Calculated properties

We ran DFT (PBEsol) on the Cr-Fe-Pt-Ni compound CrFePtNi (P4mm) and found that its density of states within about 0.2 eV of the Fermi level is 0.989 states/eV per atom, its mean Fermi velocity is 2.679 10⁵ m/s, its spin polarisation near the Fermi level is -14.65 % and its largest spin moment on one atom is 2.729 μB.
We ran WC on Zr3VC4 (zirconium vanadium carbide) (Pm-3m) and found that its density of states within about 0.2 eV of the Fermi level is 0.340 states/eV per atom.
We ran optB86b-vdW on the Li-Zn compound LiZn3 (P6_3/mmc) and found that its density of states within about 0.2 eV of the Fermi level is 0.249 states/eV per atom.
When AuB3P3 (Pm) is calculated with revPBE, the density of states within about 0.2 eV of the Fermi level is 0.163 states/eV per atom.
When La2RuMnO6 (lanthanum ruthenium manganese oxide) (Fm-3m) is calculated with TPSS, the density of states within about 0.2 eV of the Fermi level is 0.257 states/eV per atom, the spin polarisation near the Fermi level is -29.71 % and the largest spin moment on one atom is 2.549 μB.
We ran PBE+U on TiVO4 (titanium vanadium oxide) (I-4m2) (-0.5% strain applied along the [001] axis) and found that its density of states within about 0.2 eV of the Fermi level is 0.608 states/eV per atom, its spin polarisation near the Fermi level is 100 % and its largest spin moment on one atom is 1.129 μB.
When the Mg-Au compound MgAu (Pm-3m) (keeping the LiAu lattice) is calculated with PW91, the density of states within about 0.2 eV of the Fermi level is 0.243 states/eV per atom.
When the Al-Nb-Ru compound AlNbRu6 (P4/mmm) is calculated with LDA+SOC, the density of states within about 0.2 eV of the Fermi level is 1.314 states/eV per atom.